First-principles data

Crystal  Case  expt.  Theory  Electron affinity χ [eV]
WZ gallium monoarsenide(10-10)  10.4 Å film  GaAs (F-43m): electron affinity = 4.07 eV (p-type)  PBE0@PBE  3.33